We ran HSE06-D3(BJ)//r2SCAN+rVV10 on the etch step (*Si)2(*SiI)SiI + H2O(g) → (*Si)2SiI(OH) + *SiHI (H2O breaking the Si-Si dimer bond) on Si(100)-(2×1):I with one I per dimer atom (A_cell = 1.18 nm²) (remark: includes the strain of a crowded layer; its k-points omit Γ, so the gap may be too wide) and found that its computed thin-slab energy gap before the reaction step, taking surface states into account is 1.84 eV, its slab HOMO energy vs. vacuum before the reaction step is -5.86 eV, its lowest unoccupied level of the slab relative to the vacuum level before reaction is -4.01 eV, its computed band gap of the thin slab at the transition state, including surface states is 1.86 eV and its computed gap between the highest occupied and lowest unoccupied levels of the thin slab with adsorbed products, including surface states is 1.88 eV.
We ran HSE06-D3(BJ)//r2SCAN+rVV10 on the etch step Cl2(g) → Cl (on a further Ge) + Cl (on the site's own Ge and its neighbour Ge), with the surface's Ge-Ge and Ge-Ge (the named bond) parted (the first reaction of Cl2 near the Ge-Ge chain bond of (*Ge)(*GeH)2GeCl) on hydrogen-terminated germanium (110) with one Ge-H bond per top-layer atom (A_cell = 1.36 nm²) (remark: its k-points omit Γ, so the gap may be too wide) and found that its computed thin-slab energy gap before the reaction step, taking surface states into account is 2.47 eV, its slab HOMO energy vs. vacuum before the reaction step is -5.37 eV, its lowest unoccupied level of the slab relative to the vacuum level before reaction is -2.90 eV, its computed band gap of the thin slab at the transition state, including surface states is 1.29 eV and its computed gap between the highest occupied and lowest unoccupied levels of the thin slab with adsorbed products, including surface states is 1.90 eV.
When the reaction OH* + EtOH → OEt* + H2O (surface group's replacement) on hydroxylated m-HfO2(-111) slab carrying 2.3 terminal OH and 2.3 bridging OH groups per square nanometre (A_cell = 1.31 nm²) is calculated with r2SCAN+rVV10 (remark: the saddle covers only part of the step), the computed thin-slab band gap including surface states at the transition state is 4.37 eV.
When the etch step (*CH2)Si(CH3)3 + H2O(g) → *CH3 + Si(CH3)3(OH)(g) (H2O breaking the last Si-C back bond) on (101) surface of α-cristobalite SiO2 with a single-silanol density of 4.9 nm⁻² (A_cell = 1.63 nm²) is calculated with HSE06-D3(BJ)//r2SCAN+rVV10, the computed thin-slab energy gap before the reaction step, taking surface states into account is 6.50 eV, the slab HOMO energy vs. vacuum before the reaction step is -7.78 eV, the lowest unoccupied level of the slab relative to the vacuum level before reaction is -1.28 eV, the computed band gap of the thin slab at the transition state, including surface states is 6.53 eV, the computed HOMO–LUMO gap of the thin slab after the step (including surface states, any gaseous product removed) is 7.56 eV and the slab HOMO energy vs. vacuum after reaction, with any gas-phase product removed is -8.83 eV.
When the etch step (*Cl)2(*O)2AlCl → the surface without it + AlCl3(g) (AlCl3 leaving; once the site has reacted with 3 HCl) on clean alpha-Al2O3 (1-102) (A_cell = 1.22 nm²) is calculated with HSE06-D3(BJ)//r2SCAN+rVV10 (remark: the saddle covers only part of the step), the computed band gap of the thin slab at the transition state, including surface states is 5.81 eV.
When the etch step (*N)2SiF2 + HCl(g) → (*N)SiClF2 + *NH (HCl breaking the Si-N back bond; once the site has reacted with 1 HF) on β-Si3N4(10-10) with surface group densities of 4.5 nm⁻² for NH2 and 4.5 nm⁻² for NH (A_cell = 1.32 nm²) is calculated with HSE06-D3(BJ)//r2SCAN+rVV10, the computed thin-slab energy gap before the reaction step, taking surface states into account is 4.73 eV, the slab HOMO energy vs. vacuum before the reaction step is -5.59 eV, the lowest unoccupied level of the slab relative to the vacuum level before reaction is -0.86 eV and the computed gap between the highest occupied and lowest unoccupied levels of the thin slab with adsorbed products, including surface states is 4.67 eV.
We ran HSE06-D3(BJ)//r2SCAN+rVV10 on the etch step (*Ge)2(*GeF)SiF + F2(g) → (*Ge)(*GeF)SiF2 + *GeF (F2 breaking the Si-Ge back bond) on Si0.5Ge0.5(100)-(2×1), with one F on each dimer atom (at the Si that starts bonded to F at 1.59, Ge at 2.38, Ge at 2.38 and Ge at 2.46 Å, whose 2.38 Å bond breaks, 1.22 nm² cell) (remark: its k-points omit Γ, so the gap may be too wide; one random arrangement of the alloy) and found that its computed thin-slab energy gap before the reaction step, taking surface states into account is 1.83 eV, its slab HOMO energy vs. vacuum before the reaction step is -7.37 eV, its lowest unoccupied level of the slab relative to the vacuum level before reaction is -5.54 eV, its computed HOMO–LUMO gap of the thin slab after the step (including surface states, any gaseous product removed) is 1.99 eV, its slab HOMO energy vs. vacuum after reaction, with any gas-phase product removed is -7.51 eV and its bottom of the slab's unoccupied states relative to vacuum at the end of the step, with any evolved gas removed is -5.51 eV.
We ran HSE06-D3(BJ)//r2SCAN+rVV10 on the reaction NH2(g) + H* → NH3(g) (abstraction by a radical) at a surface C atom on 4H-SiC(000-1) surface covered with H atoms (A_cell = 0.98 nm²) (remark: its k-points omit Γ, so the gap may be too wide) and found that its computed E_LUMO − E_HOMO of the thin slab before the step (surface states counted) is 3.81 eV, its slab HOMO energy vs. vacuum before reaction is -4.56 eV, its slab LUMO energy relative to vacuum before the reaction step is -0.75 eV, its computed thin-slab band gap including surface states at the transition state is 1.64 eV, its computed HOMO–LUMO gap of the thin slab after reaction (including surface states, any gaseous by-product removed) is 1.94 eV and its slab HOMO energy vs. vacuum after reaction (any gas-phase product removed) is -4.64 eV.
When the reaction PH2C(CH3)3(g) → PHC(CH3)3* + H* (dissociative adsorption; PHC(CH3)3 goes to the In atom and H to the P atom) at two top atoms that face each other across a trough (bare In and bare P) on InP(110) (clean surface) (A_cell = 1.47 nm²) is calculated with HSE06-D3(BJ)//r2SCAN+rVV10 (remark: its k-points omit Γ, so the gap may be too wide), the computed E_LUMO − E_HOMO of the thin slab before the step (surface states counted) is 2.37 eV, the slab HOMO energy vs. vacuum before reaction is -5.83 eV, the slab LUMO energy relative to vacuum before the reaction step is -3.46 eV, the computed thin-slab band gap including surface states at the transition state is 2.27 eV and the computed gap between the highest occupied and lowest unoccupied levels of the thin slab bearing the adsorbed products (surface states included) is 2.19 eV.
When the etch step CCl4(g) → CCl3 (on 2 Al) + Cl (on 1 Al), where the CCl3 is held only through its Cl, with no bond from its C to the surface (CCl4 breaking its C-Cl bond) on bare AlN(10-10) (0.93 nm² cell) is calculated with HSE06-D3(BJ)//r2SCAN+rVV10, the computed thin-slab energy gap before the reaction step, taking surface states into account is 3.89 eV, the slab HOMO energy vs. vacuum before the reaction step is -6.34 eV, the lowest unoccupied level of the slab relative to the vacuum level before reaction is -2.45 eV and the computed band gap of the thin slab at the transition state, including surface states is 1.08 eV.
We ran r2SCAN+rVV10 on the etch step *YF + HCl(g) → *YF-Cl + H (on 1 O), where Cl is shared with Y and Y (HCl splitting its H-Cl bond) on fluorinated (111) surface of bixbyite Y2O3 bearing 3.1 bridging fluorine atoms per square nanometer (at a site with one Y that starts bonded to O at 2.21, O at 2.27, O at 2.30, O at 2.32, O at 2.34 and F at 2.40 Å, 1.94 nm² cell) and found that its computed thin-slab energy gap before the reaction step, taking surface states into account is 4.25 eV and its computed gap between the highest occupied and lowest unoccupied levels of the thin slab with adsorbed products, including surface states is 4.29 eV.